r2SCAN on HSE06 geometries predicts that a Be–C defect pair (Be_Al–C_N) in AlN (charge +1, spin 1/2, about Cs symmetry, nucleus: Al with 4 N at 1.88 to 1.90 Å, 4.93 Å from the atom with the most spin, mean of 2 alike) (remark: this charge is never the stable one; the isotropic part lacks core polarization) has an a_iso(²⁷Al) of 8.30 MHz and a ²⁷Al dipolar hyperfine coupling b (A∥ = a_iso + 2b) of 1.18 MHz.